Within the RPA on formation and cohesion (on r2SCAN's orbitals), scheelite-type WPbO4 [I41/a] is found to have an E_f (RPA) of -2.00 eV atom⁻¹ and a RPA cohesive energy of 5.54 eV atom⁻¹. When it is measured, the formation enthalpy is -268.1 kcal/mol, or -1.938 eV/atom (stolzite).

MoTiAs2 [Pmc21] was studied in r²SCAN, where its volume per atom equals 17 A^3/atom.

Within r²SCAN, IrGa7Cu8O16 [P1] is found to have a calculated density of 6.29 g/cm^3, a decomposition energy ΔEd (compound minus competing phases) of 211 meV per atom and an energy of cohesion of 4.44 eV atom⁻¹.

B2 RhSc(110) surface was studied in PET-MAD, on structures that it relaxed and DFT didn't (remark: on (110)), where its MLIP activation barrier Ea for H2 dissociation from the gas phase at MLIP-optimized geometries equals 0.00 eV.